rev-vdW-DF2 predicts that the band of the Mo-O stretch of O bonded to Mo and two Ti (one mode per cell) at the reacting site before the step MoO2Cl* → MoO2* + Cl* (earlier: MoO2Cl2 dissociates at its bond to Cl) on anatase TiO2(101), bare (simulation cell of 1.2 nm²) (remark: not checked against measurements) has an I_IR per cell (E ⊥ surface) of 60 km/mol.

HSE06-D3(BJ) gives the band of the S-H stretch of SH bonded to Hf (one mode per cell) at the reacting site after the step O-HfBr3* + H2S → O-HfBr2(SH)* + HBr (earlier: HfBr4 binds at O-H and loses Br as HBr) on α-cristobalite SiO2(101) with 4.9 single silanols per nm² (1.6 nm² cell) (remark: not checked against measurements; the product may have lower forms) an I_IR per cell (E ⊥ surface) of 0.0 km/mol.

r2SCAN+rVV10 predicts that the band of the C-H stretch of CH bonded to two C (5 modes per cell) at the reacting site after the step N-H* + SiPh(OMe)3 → N-SiPh(OMe)2* + MeOH on β-Si3N4(0001) with 6.0 NH2/nm² and 6.0 NH/nm² (simulation cell of 1.5 nm²) (remark: not checked against measurements; the product may have lower forms) has an I_IR per cell (E ⊥ surface) of 5.2 km/mol.

r2SCAN+rVV10 predicts that the band of the bend of OH bonded to Ga and In (the 2nd highest in wavenumber of 3 such; one mode per cell) at the reacting site before the step O-H* + O-AlMe2* → (O)2AlMe* + CH4 (earlier: AlMe3 monomer binds at O-H and loses Me as CH4) on a-InGaZnO4 (6.9 OH/nm²) (simulation cell of 1.2 nm²) (remark: not checked against measurements; one small patch, and a learned potential made the glass; noisy force constants) has an I_IR per cell (E ⊥ surface) of 26 km/mol.

rev-vdW-DF2 predicts that the band of the Si-O stretch of O bonded to Mo and Si (one mode per cell) at the reacting site after the step MoO2Cl2 → MoO2Cl* + Cl* on Si(100)-p(2×2) (clean, buckled dimers) (simulation cell of 1.2 nm²) (remark: not checked against measurements; the product may have lower forms) has an I_IR per cell (E ⊥ surface) of 16 km/mol.

PBEsol predicts that the band of the symmetric Si-C stretch of CH3 bonded to Si (one mode per cell) at the reacting site after the step SiMe2(NMe2)2 → SiMe2(NMe2)* + NMe2* on adsorbate-free (-111) face of monoclinic-phase HfO2 (simulation cell of 1.3 nm²) (remark: not checked against measurements; the product may have lower forms; rough, from few k-points) has an IR intensity per cell summed over both in-plane directions of 51 km/mol.

rev-vdW-DF2 gives the band of the up-and-down vibration of H bonded to three Mo (mixed with the in-plane vibration of H bonded to three Mo; the higher in wavenumber of 2 such; one mode per cell) at the reacting site before the step SiH2* → SiH* + H* (earlier: SiH4 dissociates at its bond to H, then the fragment gives H to the face) on bare (110)-oriented Mo (simulation cell of 1.1 nm²) (remark: not checked against measurements) an I_IR per cell (E ⊥ surface) of 0.2 km/mol.

PBEsol gives the band of the bend of OH bonded to two Al (mixed with the wag of CH2 bonded to C and Ru; the 2nd highest in wavenumber of 3 such; one mode per cell) at the reacting site after the step Ru(dmbd)(CO)3 → Ru(dmbd)(CO)2* + CO (dmbd = 2,3-dimethylbutadiene) on hydroxylated α-Al2O3(0001) slab bearing 15.3 bridging OH per square nanometer of surface (simulation cell of 1.4 nm²) (remark: not checked against measurements; the product may have lower forms) an I_IR per cell (E ⊥ surface) of 1.7 km/mol.